a-Se47S22Ge20Ag11 / r²SCAN+rVV10 (remark: a learned potential made the glass; this method failed its lab check; its conductivities tend to be low) / Allen–Feldman thermal conductivity κ_AF at T = 100 K 0.144 W/(m·K) / Allen–Feldman thermal conductivity κ_AF at T = 150 K 0.153 W/(m·K) / Allen–Feldman thermal conductivity κ_AF at T = 200 K 0.157 W/(m·K) / Allen–Feldman thermal conductivity κ_AF at T = 250 K 0.159 W/(m·K) / Allen–Feldman thermal conductivity κ_AF at T = 400 K 0.161 W/(m·K) / Allen–Feldman thermal conductivity κ_AF at T = 500 K 0.162 W/(m·K)
a-HfO2–ZrO2–Lu2O3–Al2O3 (78 mol% HfO2, 12.1 mol% ZrO2, 5.5 mol% Lu2O3, 4.4 mol% Al2O3) / r²SCAN+rVV10 (remark: a learned potential made the glass; this method failed its lab check; its conductivities tend to be low) / Allen–Feldman thermal conductivity κ_AF at T = 100 K 0.400 W/(m·K) / Allen–Feldman thermal conductivity κ_AF at T = 150 K 0.552 W/(m·K) / Allen–Feldman thermal conductivity κ_AF at T = 200 K 0.669 W/(m·K) / Allen–Feldman thermal conductivity κ_AF at T = 250 K 0.754 W/(m·K) / Allen–Feldman thermal conductivity κ_AF at T = 400 K 0.894 W/(m·K) / Allen–Feldman thermal conductivity κ_AF at T = 500 K 0.937 W/(m·K)
amorphous Ge20Sb20Si14Te46 / r²SCAN+rVV10 (remark: a learned potential made the glass; this method failed its lab check; its conductivities tend to be low) / Allen–Feldman thermal conductivity κ_AF at T = 100 K 0.126 W/(m·K) / Allen–Feldman thermal conductivity κ_AF at T = 150 K 0.131 W/(m·K) / Allen–Feldman thermal conductivity κ_AF at T = 200 K 0.133 W/(m·K) / Allen–Feldman thermal conductivity κ_AF at T = 250 K 0.134 W/(m·K) / Allen–Feldman thermal conductivity κ_AF at T = 400 K 0.136 W/(m·K) / Allen–Feldman thermal conductivity κ_AF at T = 500 K 0.136 W/(m·K)
a-Ge20Se50Te30 / r²SCAN+rVV10 (remark: a learned potential made the glass; this method failed its lab check; its conductivities tend to be low) / Allen–Feldman thermal conductivity κ_AF at T = 100 K 0.115 W/(m·K) / Allen–Feldman thermal conductivity κ_AF at T = 150 K 0.121 W/(m·K) / Allen–Feldman thermal conductivity κ_AF at T = 200 K 0.123 W/(m·K) / Allen–Feldman thermal conductivity κ_AF at T = 250 K 0.124 W/(m·K) / Allen–Feldman thermal conductivity κ_AF at T = 400 K 0.125 W/(m·K) / Allen–Feldman thermal conductivity κ_AF at T = 500 K 0.125 W/(m·K)
amorphous Al82Zr13Ta5 oxide / r²SCAN+rVV10 (remark: a learned potential made the glass; this method failed its lab check; its conductivities tend to be low) / Allen–Feldman thermal conductivity κ_AF at T = 100 K 0.481 W/(m·K) / Allen–Feldman thermal conductivity κ_AF at T = 150 K 0.762 W/(m·K) / Allen–Feldman thermal conductivity κ_AF at T = 200 K 0.982 W/(m·K) / Allen–Feldman thermal conductivity κ_AF at T = 250 K 1.15 W/(m·K) / Allen–Feldman thermal conductivity κ_AF at T = 400 K 1.42 W/(m·K) / Allen–Feldman thermal conductivity κ_AF at T = 500 K 1.51 W/(m·K)
a-Hf0.36Al0.35Zr0.29O0.95N0.58 / r²SCAN+rVV10 (remark: a learned potential made the glass; this method failed its lab check; its conductivities tend to be low) / Allen–Feldman thermal conductivity κ_AF at T = 600 K 1.04 W/(m·K)
a-C63H20N7Si10 (2.733 g/cm3) / r²SCAN+rVV10 (remark: a learned potential made the glass; the glass is under strong stress; this method failed its lab check; its conductivities tend to be low) / Allen–Feldman thermal conductivity κ_AF at T = 100 K 0.417 W/(m·K) / Allen–Feldman thermal conductivity κ_AF at T = 150 K 0.731 W/(m·K) / Allen–Feldman thermal conductivity κ_AF at T = 200 K 1.01 W/(m·K) / Allen–Feldman thermal conductivity κ_AF at T = 250 K 1.25 W/(m·K) / Allen–Feldman thermal conductivity κ_AF at T = 400 K 1.72 W/(m·K) / Allen–Feldman thermal conductivity κ_AF at T = 500 K 1.90 W/(m·K)
a-Hf0.73Ba0.27O0.71N0.68 / r²SCAN+rVV10 (remark: a learned potential made the glass; this method failed its lab check; its conductivities tend to be low) / Allen–Feldman thermal conductivity κ_AF at T = 600 K 0.685 W/(m·K)
amorphous As13Se41S31Te15 / r²SCAN+rVV10 (remark: a learned potential made the glass; this method failed its lab check; its conductivities tend to be low) / Allen–Feldman thermal conductivity κ_AF at T = 100 K 0.124 W/(m·K) / Allen–Feldman thermal conductivity κ_AF at T = 150 K 0.129 W/(m·K) / Allen–Feldman thermal conductivity κ_AF at T = 200 K 0.131 W/(m·K) / Allen–Feldman thermal conductivity κ_AF at T = 250 K 0.132 W/(m·K) / Allen–Feldman thermal conductivity κ_AF at T = 400 K 0.134 W/(m·K) / Allen–Feldman thermal conductivity κ_AF at T = 500 K 0.134 W/(m·K)
a-HfO2–Lu2O3–TiO2 (75.3 mol% HfO2, 17.6 mol% Lu2O3, 7.1 mol% TiO2) / r²SCAN+rVV10 (remark: a learned potential made the glass; this method failed its lab check; its conductivities tend to be low) / Allen–Feldman thermal conductivity κ_AF at T = 600 K 0.938 W/(m·K)
amorphous Si68Al18Ca14 oxynitride with 25% N / r²SCAN+rVV10 (remark: a learned potential made the glass; this method failed its lab check; its conductivities tend to be low) / Allen–Feldman thermal conductivity κ_AF at T = 100 K 0.457 W/(m·K) / Allen–Feldman thermal conductivity κ_AF at T = 150 K 0.677 W/(m·K) / Allen–Feldman thermal conductivity κ_AF at T = 200 K 0.836 W/(m·K) / Allen–Feldman thermal conductivity κ_AF at T = 250 K 0.951 W/(m·K) / Allen–Feldman thermal conductivity κ_AF at T = 400 K 1.15 W/(m·K) / Allen–Feldman thermal conductivity κ_AF at T = 500 K 1.22 W/(m·K)
amorphous Sn41Zn34Ga25 oxide / r²SCAN+rVV10 (remark: a learned potential made the glass; this method failed its lab check; its conductivities tend to be low) / Allen–Feldman thermal conductivity κ_AF at T = 600 K 0.944 W/(m·K)
a-Te72Ge18Se10 / r²SCAN+rVV10 (remark: a learned potential made the glass; this method failed its lab check; its conductivities tend to be low) / Allen–Feldman thermal conductivity κ_AF at T = 100 K 0.118 W/(m·K) / Allen–Feldman thermal conductivity κ_AF at T = 150 K 0.122 W/(m·K) / Allen–Feldman thermal conductivity κ_AF at T = 200 K 0.124 W/(m·K) / Allen–Feldman thermal conductivity κ_AF at T = 250 K 0.124 W/(m·K) / Allen–Feldman thermal conductivity κ_AF at T = 400 K 0.125 W/(m·K) / Allen–Feldman thermal conductivity κ_AF at T = 500 K 0.125 W/(m·K)
a-Ga2O3-SnO2 (molar ratio 63.9:36.1) / r²SCAN+rVV10 (remark: a learned potential made the glass; this method failed its lab check; its conductivities tend to be low) / Allen–Feldman thermal conductivity κ_AF at T = 600 K 0.991 W/(m·K)
a-Ta2O5–SiO2–TiO2–Ga2O3 (54 mol% Ta2O5, 20.6 mol% SiO2, 20.6 mol% TiO2, 4.8 mol% Ga2O3) / r²SCAN+rVV10 (remark: a learned potential made the glass; this method failed its lab check; its conductivities tend to be low) / Allen–Feldman thermal conductivity κ_AF at T = 100 K 0.350 W/(m·K) / Allen–Feldman thermal conductivity κ_AF at T = 150 K 0.469 W/(m·K) / Allen–Feldman thermal conductivity κ_AF at T = 200 K 0.555 W/(m·K) / Allen–Feldman thermal conductivity κ_AF at T = 250 K 0.621 W/(m·K) / Allen–Feldman thermal conductivity κ_AF at T = 400 K 0.739 W/(m·K) / Allen–Feldman thermal conductivity κ_AF at T = 500 K 0.780 W/(m·K)
a-Te36Ge27Se27S10 / r²SCAN+rVV10 (remark: a learned potential made the glass; this method failed its lab check; its conductivities tend to be low) / Allen–Feldman thermal conductivity κ_AF at T = 100 K 0.125 W/(m·K) / Allen–Feldman thermal conductivity κ_AF at T = 150 K 0.130 W/(m·K) / Allen–Feldman thermal conductivity κ_AF at T = 200 K 0.133 W/(m·K) / Allen–Feldman thermal conductivity κ_AF at T = 250 K 0.134 W/(m·K) / Allen–Feldman thermal conductivity κ_AF at T = 400 K 0.136 W/(m·K) / Allen–Feldman thermal conductivity κ_AF at T = 500 K 0.136 W/(m·K)
a-C41Si59 (2.348 g/cm3) / r²SCAN+rVV10 (remark: a learned potential made the glass; this method failed its lab check; its conductivities tend to be low) / Allen–Feldman thermal conductivity κ_AF at T = 600 K 0.980 W/(m·K)
a-Sb50Se33As17 / r²SCAN+rVV10 (remark: a learned potential made the glass; this method failed its lab check; its conductivities tend to be low) / Allen–Feldman thermal conductivity κ_AF at T = 100 K 0.164 W/(m·K) / Allen–Feldman thermal conductivity κ_AF at T = 150 K 0.173 W/(m·K) / Allen–Feldman thermal conductivity κ_AF at T = 200 K 0.177 W/(m·K) / Allen–Feldman thermal conductivity κ_AF at T = 250 K 0.179 W/(m·K) / Allen–Feldman thermal conductivity κ_AF at T = 400 K 0.181 W/(m·K) / Allen–Feldman thermal conductivity κ_AF at T = 500 K 0.181 W/(m·K)
amorphous As48Ga17Se35 / r²SCAN+rVV10 (remark: a learned potential made the glass; the alloy has partly unmixed; this method failed its lab check; its conductivities tend to be low) / Allen–Feldman thermal conductivity κ_AF at T = 100 K 0.155 W/(m·K) / Allen–Feldman thermal conductivity κ_AF at T = 150 K 0.167 W/(m·K) / Allen–Feldman thermal conductivity κ_AF at T = 200 K 0.173 W/(m·K) / Allen–Feldman thermal conductivity κ_AF at T = 250 K 0.176 W/(m·K) / Allen–Feldman thermal conductivity κ_AF at T = 400 K 0.179 W/(m·K) / Allen–Feldman thermal conductivity κ_AF at T = 500 K 0.180 W/(m·K)
a-S84Ge16 / r²SCAN+rVV10 (remark: a learned potential made the glass; this method failed its lab check; its conductivities tend to be low) / Allen–Feldman thermal conductivity κ_AF at T = 600 K 0.164 W/(m·K)
a-TiO2-Nb2O5 (molar ratio 95.8:4.2) / r²SCAN+rVV10 (remark: a learned potential made the glass; this method failed its lab check; its conductivities tend to be low) / Allen–Feldman thermal conductivity κ_AF at T = 600 K 1.43 W/(m·K)
a-HfO2-SiO2 (molar ratio 74:26) / r²SCAN+rVV10 (remark: a learned potential made the glass; this method failed its lab check; its conductivities tend to be low) / Allen–Feldman thermal conductivity κ_AF at T = 600 K 0.807 W/(m·K)
a-HfO2-Y2O3-TiO2 (molar ratio 84.7:5.8:9.5) / r²SCAN+rVV10 (remark: a learned potential made the glass; this method failed its lab check; its conductivities tend to be low) / Allen–Feldman thermal conductivity κ_AF at T = 100 K 0.412 W/(m·K) / Allen–Feldman thermal conductivity κ_AF at T = 150 K 0.571 W/(m·K) / Allen–Feldman thermal conductivity κ_AF at T = 200 K 0.693 W/(m·K) / Allen–Feldman thermal conductivity κ_AF at T = 250 K 0.782 W/(m·K) / Allen–Feldman thermal conductivity κ_AF at T = 400 K 0.925 W/(m·K) / Allen–Feldman thermal conductivity κ_AF at T = 500 K 0.970 W/(m·K)
a-Sb50Se50 / r²SCAN+rVV10 (remark: a learned potential made the glass; this method failed its lab check; its conductivities tend to be low) / Allen–Feldman thermal conductivity κ_AF at T = 100 K 0.154 W/(m·K) / Allen–Feldman thermal conductivity κ_AF at T = 150 K 0.163 W/(m·K) / Allen–Feldman thermal conductivity κ_AF at T = 200 K 0.167 W/(m·K) / Allen–Feldman thermal conductivity κ_AF at T = 250 K 0.169 W/(m·K) / Allen–Feldman thermal conductivity κ_AF at T = 400 K 0.171 W/(m·K) / Allen–Feldman thermal conductivity κ_AF at T = 500 K 0.172 W/(m·K)